Simulation summary

When bromine transfer from CH3Br* to the Sc/Si-terminated ScSi(010) surface (c < a < b axis convention) to give CH3* and Br* is calculated with RPBE//rev-vdW-DF2, the activation barrier from the adsorbed reactant is 0.03 eV and the energy of the transition state relative to the gas-phase reactant is -0.16 eV.
When a substrate-free ZrO2 film 6 cation layers thick, cut parallel to the (111) plane of the monoclinic P21/c crystal (bare, Al_Zr and H_i co-doping, 1 and 1 per 49 Å² cell, dopants in the subsurface cation layer) is calculated with one-shot HSE06 on r²SCAN+rVV10 orbitals and geometries (remark: not checked against measurements), the solution energy (taking up corundum and H2O and giving off monoclinic ZrO2) is 0.866 eV per Al.
We ran rev-vdW-DF2 on the band of the bend of OH bonded to Si (mixed with the Si-O stretch of OH bonded to Si; motion of the slab's own bonds; the lower in wavenumber of 2 such; 4 modes per cell) at the reacting site before the step O-MoOCl3* + H2O → O-MoOCl2(OH)* + HCl (earlier: MoOCl4 binds at O-H and loses Cl as HCl) on SiO2(101) (α-cristobalite, 4.9 single silanols/nm²) (1.6 nm² per periodic cell) (remark: such values missed their lab check in r2SCAN+rVV10) and found that its harmonic wavenumber (intensity-weighted mean) is 872 cm-1.
When wurtzite Al0.75Sc0.25N co-doped with Si on 8.33% of cation sites and C on 8.33% of anion sites (zero stress, single Al32Sc12Si4C4N44 SQS, homogeneous polarization switching via the nonpolar h-BN-like phase) is calculated with HSE06 on r²SCAN+rVV10 geometries, the calculated band gap (at the transition state) is 2.63 eV.
We ran ωB97M-V//ωB97X-D3(BJ) on the gas-phase dissociation SnCl3(hfac)⁻ → SnCl3 + hfac⁻ (hfac: hexafluoroacetylacetonato) (remark: not checked against measurements) and found that its dissociation energy at 0 K is 1.89 eV.
We ran PBEsol ΔSCF on r²SCAN+rVV10 geometries on a surface N atom (bonded to 5 Ti, and to Ga of the adsorbate; level with the adsorbate-free surface's top heavy atom) beside the adsorbed product of the step GaEt3 → GaEt2* + Et* on pristine TiN (100) facet (θ = 0.86 nm⁻²) (remark: its lab check passed, but had no case like this; the product may have lower forms) and found that its core-level N 1s binding energy (from the Fermi level, calibrated to one measured line) is 397.24 eV and its core-level N 1s binding-energy shift (relative to the substrate's own line) is -0.19 eV.
When the Ruddlesden-Popper phase Ca4Zr3O10 ((001) film, -2% epitaxial strain, P21/c structure) is calculated with r²SCAN+rVV10 (remark: not checked against measurements; the Ruddlesden-Popper cell can't hold tilts that may lower it), the strain energy relative to the stress-free cell is 223.5 meV per formula unit and the mean in-plane stress (positive if tensile) is -6.1 GPa.
We ran HSE06-D3(BJ)//r²SCAN+rVV10 on the etch step (*Ge)GeI3 + I(g) → *Ge• + GeI4(g) (I• breaking the last Ge-Ge back bond) on Ge(111) with every top Ge atom bearing a single H (1.25 nm² slab cell) (remark: this method missed its lab check on barriers; a barrierless path may exist; its electronic state is in doubt; other bonds change too; semilocal DFT tends to lower or remove radicals' barriers) and found that its activation barrier (from the adsorbed state) is 1.02 eV, its reverse barrier (from the adsorbed products) is 0.55 eV and its overall barrier (largest rise from any state to a later one, desorption included) is 1.24 eV.
When Be-doped SiGe (F-43m, 6.25% of Si sites substituted, 1.5×10²¹ cm⁻³) (chemically ordered alloy, periodic neutral impurities, r2SCAN lattice of the undoped host, spin-orbit coupling neglected) is calculated with TASK on r²SCAN geometries (remark: the same calculation in HSE06 missed its lab check), the calculated change in the band gap (undoped host with as many holes in jellium) is 0.070 eV, the optical effective mass (undoped host with as many holes in jellium) is 0.367 m_e and the unscreened plasma energy (undoped host with as many holes in jellium) is 3.32 eV.
When one Br atom on free-standing graphene with a 55-77 Stone-Wales defect is calculated with rev-vdW-DF2 on r²SCAN+rVV10 geometries (remark: r2SCAN+rVV10 missed the one such barrier measured; bonds of the sheet break open; partly strain, at r2SCAN+rVV10's lattice constant), the energy relative to the free atom (at the transition state for passing through) is 6.24 eV, the energy relative to ½ Br2 (at the transition state for passing through) is 7.48 eV and the energy relative to an adatom on the pristine sheet (at the transition state for passing through) is 7.10 eV.
When zirconium dioxide (ZrO2) in Pca21 (polar orthorhombic structure with a > c > b, (001) plane sheared in the [010] direction, all other stresses relaxed to zero) is calculated with r2SCAN, the true shear stress (at 1.4% shear strain) is 1.20 GPa, the true shear stress (at 3.5% shear strain) is 2.99 GPa, the true shear stress (at 5.2% shear strain) is 4.43 GPa, the true shear stress (at 6.1% shear strain) is 5.12 GPa, the true shear stress (at 7% shear strain) is 5.80 GPa and the true shear stress (at 8.8% shear strain) is 7.01 GPa.
We ran r2SCAN on S_N at the perfect basal screw dislocation in gallium(III) nitride (GaN) in P63mc (Burgers vector 1/3⟨11-20⟩, line along ⟨11-20⟩, core structure: shuffle set, in the middle of a six-membered ring, one defect per 12.7 Å of line) and found that its distance from S to its nearest atom (in the bulk, charge +1) is 2.25 Å and its Löwdin charge of S (in the bulk, charge +1) is -0.09 e.
We ran r²SCAN+rVV10 on the etch step CCl4(g) → CCl3 (near the surface, with no covalent bond to it) + Cl (on 1 Al), with the surface's Al-O formed, where the CCl3 is held as a cation (CCl4 breaking its C-Cl bond) on bare surface of noncrystalline Al2O3 (A_cell = 1.11 nm²) (remark: one patch of a glass that a learned potential made) and found that its Cl-C distance at the transition state (a bond that the reaction breaks) is 2.55 Å.
When an O atom (bonded to 4 In; 2.94 Å from the defect) at an O vacancy (charge +2; the missing O was bonded to 4 In; nearest metals In at 2.5 Å, In at 2.6 Å, In at 2.7 Å, In at 2.8 Å and Ga at 2.9 Å) in a-In-Ga-O (cation ratio In:Ga = 3:1) is calculated with HSE06 on r²SCAN geometries (remark: such values missed their lab check; a learned potential made the glass), the quadrupole coupling C_Q of ¹⁷O is 2.68 MHz.
We ran RPBE on diffusion of the Ni self-interstitial along the coincidence interface of Si-terminated NiSi2(111) with O-terminated α-quartz SiO2(0001) (7:4 coincidence cell, rotation angle 19.1°, SiO2 strained by 2.4% and 2.4%) (remark: the same calculation in r2SCAN missed its lab check; an idealized interface) and found that its segregation energy from the same defect in bulk NiSi2 (negative if bound) is -1.41 eV.
We ran HISS on near-interfacial V_O defect with one N atom added, a-Al2O3 on a-InGaZnO4 (depth in a-InGaZnO4 = 0.7 Å, relative to interface 2) (remark: one site in one model; a metastable level in HSE06; the glass itself may hold the carrier; the passivant doesn't stay bonded at the defect; includes a wider rearrangement of the stack; an unsure charge correction; the same calculation in HSE06 missed its lab check) and found that its transition level above valence band of amorphous InGaZnO4 (+4/+3) is 2.86 eV.
When the Pt(111)/wz-Al0.67Sc0.33N(0001)/Pt(111) heterostructure under short-circuit conditions (8 cation planes thick, ordered alloy with zigzag chains of the rarer cation, fcc Pt strained to fit the film, abrupt single-domain model, with Ga in place of all the outermost cations at its top interface) is calculated with RPBE on r²SCAN+rVV10 geometries (remark: not checked against measurements), the difference between the polarities in the two interfaces' mean electron barrier (polarized up minus down) is 0.10 eV and the energy difference between the polarities (polarized up minus down) is -0.59 J/m².
When N on O's site next to Ti on Hf's site in HfSiO4 in I41/amd (charge 0, spin 1/2, about Cs symmetry, nucleus: O with 1 Si at 1.62 Å, 1 Hf at 2.09 Å and 1 Ti at 2.26 Å, 2.75 Å from the atom with the most spin, mean of 2 alike) is calculated with HSE06, the principal ¹⁷O hyperfine value (smallest in size) is -1.56 MHz, the principal ¹⁷O hyperfine value (middle in size) is -1.69 MHz, the principal ¹⁷O hyperfine value (largest in size) is -8.70 MHz and the core-polarization part of the isotropic ¹⁷O hyperfine coupling is 1.66 MHz.
We ran HSE06 on ruthenium substituting for germanium in rutile germania in P42/mnm (charge +1, spin 3/2, about D2h symmetry, nucleus: O with 2 Ge at 1.89 Å and 1 Ru at 1.94 Å, 1.94 Å from the atom with the most spin, mean of 2 alike) and found that its net p spin on the atom (in its PAW sphere) is 0.059 electrons.
We ran RPBE//rev-vdW-DF2 on the decomposition of the NiI adsorbate to Ni and I adatoms on aluminum-terminated NiAl(100) and found that its activation barrier from the adsorbed reactant is 0.28 eV.
We ran r2SCAN on an O atom (bonded to 2 Ga; to 3 Ga without the defect; 1.80 Å from the defect) at interstitial H (charge +1; as a hydroxyl; nearest metals Ga at 2.4 Å, Ga at 2.4 Å, Ga at 2.4 Å, Ga at 2.5 Å and Ga at 2.9 Å) in a-Ga-Zn-O (cation ratio Ga:Zn = 5:1) (remark: not checked against measurements; a learned potential made the glass; without the cell's charged background, about 0.2 eV higher per unit of positive charge; with the core hole its sign may differ) and found that its initial-state O 1s binding-energy shift (relative to its element's mean in the defect-free film) is 0.08 eV and its initial-state O 1s binding-energy shift (relative to the same atom without the defect) is 0.04 eV.
When a hydroxyl's O at interstitial H (charge -1; with two electrons trapped on metals) in a-In–Ga–Zn–O with cation ratio In:Ga:Zn = 2:1:2 is calculated with r²SCAN ΔSCF (remark: a learned potential made the glass; without the cell's charged background, about 0.2 eV higher per unit of positive charge; most sites may ionize in a larger cell; some sites aren't minima in HSE06; most sites include a lasting rearrangement of the glass; most sites are probably less stable than at charge +1), the core-level O 1s binding-energy shift (relative to its element's mean in the defect-free film, mean over 30 sites) is 0.95 eV, the core-level O 1s binding-energy shift (relative to its element's mean in the defect-free film, lowest of 30 sites) is 0.00 eV, the core-level O 1s binding-energy shift (relative to its element's mean in the defect-free film, highest of 30 sites) is 1.73 eV, the core-level O 1s binding-energy shift (relative to its element's mean in the defect-free film, mean over the 3 sites where it's bonded to 2 In) is 0.91 eV, the core-level O 1s binding-energy shift (relative to its element's mean in the defect-free film, mean over the 3 sites where it's bonded to 2 In and 1 Ga) is 1.38 eV and the core-level O 1s binding-energy shift (relative to its element's mean in the defect-free film, mean over the 7 sites where it's bonded to 2 In and 1 Zn) is 0.77 eV.
We ran LDA on P42/nmc-phase Hf0.5Zr0.5O2 whose cation sites are 3.12% Zn and whose O sites are 1.56% vacant, the vacancies compensating the dopant (epitaxial constraint: polar phase (111), biaxial strain +2%, orientation of lowest energy for this phase, 1 SQS, Zr16Hf15ZnO63) (remark: not checked against measurements; the tetragonal cell is distorted, and is tetragonal only on average) and found that its shortest edge of the pseudocubic cell is 5.043 Å, its middle edge of the pseudocubic cell is 5.060 Å and its longest edge of the pseudocubic cell is 5.148 Å.
We ran HSE06 on fluorine substituting for oxygen next to calcium substituting for lanthanum in rhombohedral LAO (charge-state-specific ground-state geometry) (remark: rough, as the host's stress is far from linear; depends on the cell's size; not checked against measurements) and found that its lowest principal value of the elastic dipole (positive if it expands the crystal) (charge 0) is -10.8 eV, its middle principal value of the elastic dipole (positive if it expands the crystal) (charge 0) is -7.9 eV and its highest principal value of the elastic dipole (positive if it expands the crystal) (charge 0) is 14.1 eV.